## C6H4ClNO (space group P21)
mTASK results
remark: doubtful
effective mass of electrons: 4.89 mₑ

## WS2 (space group P-6m2, no. 187), under 1.5 GPa
LDA+SOC results
effective mass of electrons: 0.52 mₑ

## M'-type LuTaO4, biaxial ε∥ = +1%, (100) plane
r2SCAN results
effective mass of electrons: 2.04 mₑ

## CaSn2O5 (space group C2/c)
PBEsol results
effective mass of electrons: 0.29 mₑ

## Ba2SnTe3 (space group C2/c, no. 15), under 4.5 GPa
r2SCAN results
remark: doubtful
effective mass of electrons: 0.49 mₑ

## ordered TlBr0.8I0.2 (space group C2/m, no. 12), biaxial ε∥ = +1.5%, (001) plane
r2SCAN results
effective mass of electrons: 0.34 mₑ

## In2Ga5P7 (space group R3m, no. 160), +4.5% uniaxial deformation along [0001], cell otherwise fixed
r2SCAN results
effective mass of electrons: 0.09 mₑ

## C2H18HgN2O12S2 (space group P-1, no. 2), under 1 GPa
r2SCAN+rVV10+SOC results
effective mass of electrons: 1.31 mₑ

## SnO (space group Pmn2_1, no. 31), shear strain of +5.4% between the [001] and [010] directions
rev-vdW-DF2 results
remark: doubtful: the differences between the cells may be largely numerical noise or rounding
effective mass of electrons: 0.34 mₑ

## TiSnPt2S8 (space group C2/m, no. 12), -0.8% [001] uniaxial strain
r2SCAN results
effective mass of electrons: 0.40 mₑ

## Li3NbO4 (space group I-42m, no. 121)
r2SCAN results
remark: doubtful
effective mass of electrons: 2.72 mₑ

## NaAgI6 (space group P-1, no. 2), biaxial ε∥ = +1.5%, (001) plane
GLLB-SC results
effective mass of electrons: 1.23 mₑ

## Cd3Sn2SSe4 (space group R3m, no. 160)
r2SCAN results
effective mass of electrons: 0.59 mₑ

## C16H11BrO (space group P2_1/c, no. 14), under 3 GPa
HISS results
remark: doubtful
effective mass of electrons: 4.49 mₑ

## CsRb2CdF5 (space group Immm), -1.5% biaxial strain in the (100) plane
PBEsol results
effective mass of electrons: 0.49 mₑ

## thortveitite-type Mg2As2O7 (space group C2/m)
mTASK results
effective mass of electrons: 0.51 mₑ

## KNaPH (space group P3m1, no. 156), +3% [11-20] uniaxial strain
HSEsol results
effective mass of electrons: 0.28 mₑ

## As3N5 (space group C2/c, no. 15), under 20 GPa
SCAN results
effective mass of electrons: 0.31 mₑ

## Cd3MgS2Te2 (space group Pmm2, no. 25)
LMBJ results
effective mass of electrons: 0.22 mₑ

## C22H14N2 (space group P2_1/c, no. 14), under 1 GPa
HSE06+D3 results
remark: doubtful: the result may have an error that comes from the set-up or the analysis
effective mass of electrons: 1.38 mₑ

## Ag2Zn2AlGaSe6 (space group P1, no. 1), -4.5% uniaxial deformation along [010], cell otherwise fixed
r2SCAN results
effective mass of electrons: 0.14 mₑ

## Ag2SnSSe2 (space group Cmc2_1, no. 36)
r2SCAN results
remark: doubtful: the gap is so narrow that the bands may be inverted
effective mass of electrons: 0.06 mₑ

## Kr (space group P6_3/mmc, no. 194)
SCAN results
effective mass of electrons: 0.53 mₑ
experimental value: Kr (solid, Fm-3m): electron mass = 0.5 m_e (from Wannier series of methyl iodide impurity, impurity absorption spectra)

## Y3TaO7 (space group Cmcm, no. 63)
PBEsol results
remark: doubtful
effective mass of electrons: 0.96 mₑ